Compound  Symmetry  Case  Functional  Remark  Result
Fe4 Mn2 Ni1  R-3m  -  MEAM (force field)  without LO-TO splitting  top zone-centre optical mode 246 1/cm
Ag1 Au1 Sr1(11-20) slab  P-6m2  slab thickness = 11.8 Å  HSE06  doubtful  near-Fermi-level density of states (DOS, window half-width ≈ 0.2 eV) 0.224 states/eV per atom
Lu1 Sn2 Zn1  P4/nmm  -  r²SCAN  -  near-Fermi-level density of states (DOS, window half-width ≈ 0.2 eV) 0.376 states/eV per atom
Hg2 In2 Sr1  I4/mmm  tin on the indium site, sublattice concentration 1/10  SOGGA11  -  near-Fermi-level density of states (DOS, window half-width ≈ 0.4 eV) 0.368 states/eV per atom